Simulation summary

Q: What does r²SCAN+rVV10 give for CeYbPo3 (Cmcm, orthorhombic)?
A: The Fermi-level density of states is 1.19 per eV per atom.

Task: estimate the r2SCAN result for Sc4BiSbN (Cmcm, orthorhombic).
Answer: Fermi-level density of states 0.68 per eV per atom

Q: What does r2SCAN give for VWCr (I4mm)?
A: The Fermi-level density of states is 0.41 per eV per atom.

Q: What does r2SCAN give for Nb5As4 (I4/m, tetragonal)?
A: The Fermi-level density of states is 0.34 per eV per atom.